DFT results

compound, space group, case, theory, remark, result
Ni3AgSn2Bi, Cm, "(010) face, 6.3 Å slab", HISS, doubtful: it includes the strain energy of another functional's geometry, surface energy σ 0.97 J/m^2
Ba4Ga, I4/m, -, BLYP, -, "near-Fermi-level density of states (DOS, window half-width ≈ 0.4 eV) 0.929 states/eV per atom"
ordered CdS0.6Se0.4, Imm2, "(100) face, 8.4 Å slab", Stillinger-Weber (force field), -, surface energy σ 0.85 J/m^2
La2NiSb, Pnma, "(010) face, 11.2 Å slab", DFT-r2SCAN, -, mean nearest-neighbor separation 2.676 angstrom; vertical distance between the film's topmost and bottommost nuclei 9.200 angstrom; shortest interatomic distance 2.432 angstrom